BEEF-vdW run on Y2Mo2Ge2C, (100) film, about 9 Å thick (on the ordered crystal's own axes), with W for the outermost Mo finished: theoretical E_g = 0.00 eV
DFT-LDA run on TiMo2Ge6 (C222) finished: theoretical E_g = 0.00 eV
GGA-PBEsol run on TaNb5W4Mo2 (I4mm) finished: theoretical E_g = 0.00 eV
HSE run on Ti5Nb (Amm2) finished: theoretical E_g = 0.00 eV
HSEsol run on AuCd-type MoPt(110), 5.8 Å film finished: theoretical E_g = 0.00 eV
r²SCAN run on KNaPdSe2(110) (Cmc21), 7.1 Å film finished: theoretical E_g = 0.69 eV
HSE06+D3 run on Sb2STe2 (Pm) finished: theoretical E_g = 0.50 eV
r²SCAN run on Cu2CoBr4(101) (I-42m), 4.9 Å film finished: theoretical E_g = 1.18 eV
HSE run on Fe4Pd4Ni5, (100) film, about 9 Å thick (on the ordered crystal's own axes), with Co for the outermost Fe finished: theoretical E_g = 0.00 eV
HSE run on Au5Cu4Ge(101) (P4/mmm), 12.2 Å film finished: theoretical E_g = 0.00 eV
HISS run on Heusler ScPd2In (Fm-3m), (110) surface, 9.2 Å film finished: theoretical E_g = 0.00 eV
GGA-PBEsol run on Sc4Rh2CuZn(10-10) (R-3m), 6.6 Å film finished: theoretical E_g = 0.00 eV
HSE06+D3(BJ) run on Ti3Se2 (I4/mmm) finished: theoretical E_g = 0.00 eV
HSE run on CdHg2ZnS4 (P3m1), (11-20) surface, 6.1 Å film finished: theoretical E_g = 2.44 eV
HSE run on ScIr2Ga4(0001) (R-3m), 13.8 Å film finished: theoretical E_g = 0.00 eV
SCAN+rVV10 run on ZrPd2Au (I4/mmm), (100) surface, 8.1 Å film finished: theoretical E_g = 0.00 eV